Calculated properties

| Crystal | Space group | Case | Method | Remark | Result |
|---|---|---|---|---|---|
| Ni2Si | Pnma | interstitial P, P takes a site of Si and pushes that atom out, under 1 bar of P2, if no compound forms | r2SCAN | not checked against measurements; the lowest interstitial has a host atom off its site, which may take a high barrier to reach; in the undisturbed crystal it would dissolve less, bind to vacancies more strongly and perhaps move faster | log₁₀ c<sub>eq</sub> (dissolved P atoms per host atom, T = 100 °C) -37.4; log₁₀ c<sub>eq</sub> (dissolved P atoms per host atom, T = 400 °C) -23.1; log₁₀ c<sub>eq</sub> (dissolved P atoms per host atom, T = 800 °C) -16.4 |
| platinum (Pt) | Fm-3m | P<sub>i</sub>, p(PH<sub>3</sub>) = p(H<sub>2</sub>) = 1 bar, assuming no compound formation | RPBE on rescaled r2SCAN geometries | not checked against measurements; run without spin, though r2SCAN would give the crystal moments | log₁₀ c<sub>eq</sub> (dissolved P atoms per host atom, T = 100 °C) -6.5; log₁₀ c<sub>eq</sub> (dissolved P atoms per host atom, T = 400 °C) -3.5 |
| tantalum(III) nitride (TaN) | P-6m2 | P<sub>i</sub>, P pushes one N aside and takes its lattice position, PH<sub>3</sub>/H<sub>2</sub> atmosphere at 1 bar of each gas, barring compound formation | r2SCAN | not checked against measurements; the small cell strains the interstitial, raising its energy | log₁₀ c<sub>eq</sub> (dissolved P atoms per host atom, T = 100 °C) -96.8; log₁₀ c<sub>eq</sub> (dissolved P atoms per host atom, T = 400 °C) -53.3; log₁₀ c<sub>eq</sub> (dissolved P atoms per host atom, T = 800 °C) -33.0 |